{"compound": "AlGeNi4", "space_group": "Pmc2_1", "system": "Tl_Al center, 1 of 4 replaced", "method": "WC", "remark": "doubtful: it includes the strain energy of another functional's geometry", "substitution energy E_sub [eV]": 2.89}
{"compound": "Ca5Ir2O12Sr", "space_group": "P1", "method": "mTASK", "magnetic moment [μ_B/atom]": 0.30}
{"compound": "BiCuO3(001)", "space_group": "P2_1/c", "system": "film 12.6 angstroms in thickness", "method": "HSE06 hybrid DFT", "surface formation energy [J m⁻²]": 0.27}
{"compound": "L12 FeNi3", "space_group": "Pm-3m", "method": "EAM (force field)", "VRH shear modulus G [GPa]": 157.5, "Young's modulus (Voigt–Reuss–Hill average) [GPa]": 401.8, "ν (Hill average)": 0.276, "polycrystalline longitudinal sound velocity [km/s]": 7.399, "polycrystalline shear wave velocity [km/s]": 4.118, "θ_D from elastic constants [K]": 626.2, "measured": "FeNi3 (phase not stated): Debye temperature 400 K (calorimetric, approximate value, specific heat)"}
{"compound": "AgIrSc2(110)", "space_group": "Fm-3m", "system": "film 4.6 angstroms in thickness", "method": "HSE06 hybrid DFT", "remark": "doubtful: it includes the strain energy of another functional's geometry", "surface formation energy [J m⁻²]": 1.26}
{"compound": "β-Ge3N4", "space_group": "P6_3/m", "system": "Ni_Ge center, Ni doping level: 8.33%", "method": "HSE06 hybrid DFT", "remark": "doubtful", "theoretical largest E_g near the Fermi energy [eV]": 1.089}
{"compound": "Ga2GeO5", "space_group": "Pnnm", "system": "Cd_Ga center (6-fold site), 1 of 8 replaced", "method": "PBEsol+D3(BJ)", "remark": "doubtful", "theoretical largest E_g near the Fermi energy [eV]": 2.048}
{"compound": "Cu4MgSc2Y", "space_group": "R-3m", "system": "neutral Y_Mg center, relative to the pure elements, supercell of 32 atoms", "method": "optPBE-vdW", "remark": "doubtful: it includes the strain energy of another functional's geometry", "ΔE_f [eV]": 0.43}
{"compound": "MoW", "system": "thin (100)-oriented layer, thickness ≈ 8 Å, Nb substituted for the outermost Mo", "method": "r2SCAN meta-GGA", "theoretical band-gap energy [eV]": 0.00}
{"compound": "Al2GaN5Sc2", "space_group": "Imm2", "system": "neutral Vac_Ga center, 50-atom simulation cell", "method": "DFT (PBEsol)", "total spin magnetic moment of the cell [μB]": 3, "largest atomic spin magnetic moment [μB]": 0.559}
{"compound": "F6FeLiRa", "space_group": "P312", "method": "EV93", "theoretical band-gap energy [eV]": 1.93}
{"compound": "Ge2Hf10Sn4TiZr", "space_group": "Imm2", "method": "r2SCAN meta-GGA", "average DOS within approximately ±0.4 eV of the Fermi level [states/eV per atom]": 0.438, "E_mix (ref. Hf5ZrSn2Ge and Hf5TiSn2Ge, both Amm2) [meV atom⁻¹]": 3.064}